WTeO6 [No. 65] (+0.8% biaxial strain parallel to (100)) was studied in PBEsol, where its electron effective mass equals 0.38 m_e.

AgCuY2Se4 [No. 6] was studied in r2SCAN, where its electron effective mass equals 0.76 m_e.

ZnMgSiO4 [No. 8] was studied in AM05, where its electron effective mass equals 0.35 m_e.

Experiment gives unstrained SiC (6H, P63mc) an electron mass of 0.61 m_e. Within LDA, 6H-silicon carbide [No. 186] (under +2.25% shear between [1-100] and [11-20]) is found to have an electron effective mass of 0.47 m_e.

C8H12O4 [No. 2] (at p = 8 GPa) was studied in r2SCAN+D3(BJ)-ATM, where its electron effective mass equals 2.65 m_e.

AlBN2 [P-4m2] was studied in WC, where its electron effective mass equals 0.41 m_e.

Within PBEsol, MnMgSe2 [No. 115] (-1% biaxial strain parallel to (001)) is found to have an electron effective mass of 1.73 m_e.

Within r2SCAN, PbCdSeTe [No. 129] is found to have an electron effective mass of 0.23 m_e.

Within optB88-vdW, Sr4Li4AsPBi2 [No. 187] is found to have an electron effective mass of 0.37 m_e.

Sn2MgSrO6 [No. 146] was studied in PBEsol, where its electron effective mass equals 0.30 m_e.

C12H8N2O4 [No. 2] (at p = 4 GPa) was studied in r2SCAN+D3(BJ) (remark: doubtful), where its electron effective mass equals 1.16 m_e.

In experiments on Si3N4 (amorphous), the electron mass is 0.5 m_e (film, approximate value). α-Si3N4 [P31c] was studied in PBEsol, where its electron effective mass equals 0.69 m_e.